| Crystal | Symmetry | System | Theory | Result |
|---|---|---|---|---|
| NbSSe | P-6m2 | uniaxially strained by +3% along [0001], zero transverse strain | PBE+D3(BJ) | E_strain 2.657 meV per atom; uniaxial stress (tension positive) 1.538 GPa |
| wurtzite indium mononitride | P6_3mc | -1.2% equibiaxial strain in (0001) | GFN1-xTB (tight binding) | E_strain 2.089 meV per atom; ⟨σ∥⟩ (tension positive) -1.637 GPa |